Simulation summary

Formula; Symmetry; System; Theory; Remark; Result
HPbSeBr; C2/m; neutral Se on the Pb site (Se(Pb)), 24-atom supercell; r2SCAN+rVV10; -; "mean outward displacement of first-shell atoms from the defect site -0.143 Å; max. displacement of host atoms 0.541 Å"
Ca3Ag3As2Sb; P31m; neutral Ca vacancy (V(Ca)), 27-atom supercell; r2SCAN; -; "mean outward displacement of first-shell atoms from the defect site -0.049 Å; max. displacement of host atoms 0.301 Å"
Zr4GaSi; I422; neutral Si vacancy (V(Si)), 24-atom supercell; r2SCAN; -; "mean outward displacement of first-shell atoms from the defect site 0.017 Å; max. displacement of host atoms 0.040 Å"
K2SrZn2S4; C2/m; neutral Sr on the K site (Sr(K)), 27-atom supercell; r2SCAN; -; "mean outward displacement of first-shell atoms from the defect site 0.002 Å; max. displacement of host atoms 0.388 Å"
Sr2IrRh4Sb3; P-4m2; neutral Ir on the Sb site (Ir(Sb)) (4-fold site), 30-atom supercell; r2SCAN; -; "mean outward displacement of first-shell atoms from the defect site 0.031 Å; max. displacement of host atoms 0.242 Å"
ordered Hf0.5Zr0.25Ti0.25S2; P3m1; neutral Zr on the Hf site (Zr(Hf)) (site 1 of 2), 36-atom supercell; r2SCAN+D3(BJ); -; "mean outward displacement of first-shell atoms from the defect site 0.018 Å; max. displacement of host atoms 0.019 Å"
HfRh6Si4; P-6m2; neutral Rh on the Si site (Rh(Si)) (9-fold site), 33-atom supercell; r2SCAN; -; "mean outward displacement of first-shell atoms from the defect site 0.054 Å; max. displacement of host atoms 0.086 Å"
Ag2ZnCl4; I-4; neutral Cl vacancy (V(Cl)), 35-atom supercell; r2SCAN; -; "mean outward displacement of first-shell atoms from the defect site -0.687 Å; max. displacement of host atoms 0.819 Å"
Nb2MoAlC2; P3m1; neutral Al vacancy (V(Al)) (next to 6 Al, 3 Mo and 3 Nb), 48-atom supercell; r2SCAN; -; "mean outward displacement of first-shell atoms from the defect site 0.004 Å; max. displacement of host atoms 0.187 Å"
KAl2NbO6; C2/c; neutral Nb vacancy (V(Nb)), 40-atom supercell; r2SCAN; -; "mean outward displacement of first-shell atoms from the defect site 0.462 Å; max. displacement of host atoms 1.130 Å"
TaMo3Se7Te; P3m1; neutral Mo vacancy (site 1 of 3), 36-atom cell; r2SCAN+rVV10; -; "mean outward displacement of first-shell atoms from the defect site -0.033 Å; max. displacement of host atoms 0.177 Å"
ordered Ta1.5Nb0.5Mo; P4/mmm; neutral Mo vacancy (V(Mo)), 24-atom supercell; r2SCAN; -; "mean outward displacement of first-shell atoms from the defect site -0.012 Å; max. displacement of host atoms 0.024 Å"
Ti2MnTe6; P-3m1; neutral Ti on the Mn site (Ti(Mn)), 36-atom supercell; rVV10; -; "mean outward displacement of first-shell atoms from the defect site 0.083 Å; max. displacement of host atoms 0.088 Å"
ordered HfSn0.5Ge0.5O4; P2/m; neutral Ge on the Hf site (Ge(Hf)), 24-atom supercell; r2SCAN; -; "mean outward displacement of first-shell atoms from the defect site -0.127 Å; max. displacement of host atoms 0.149 Å"
Pb7S4Se3; P1; neutral Se on the Pb site (Se(Pb)) (site 3 of 7), 28-atom supercell; PBEsol; doubtful: the cell, or its vacuum, may be too small for this result; mean outward displacement of first-shell atoms from the defect site -0.113 Å
CsLi2YBr6; P1; neutral Br vacancy (site 6 of 6), 30-atom cell; HSE06; -; "mean outward displacement of first-shell atoms from the defect site -0.202 Å; max. displacement of host atoms 0.342 Å"